Computed values

* VTl2O3 in P21/m: r²SCAN+U mean atomic volume 19.5 A^3/atom
* HfTaNbON4 in Cmc21: r²SCAN computed band gap 1.65 eV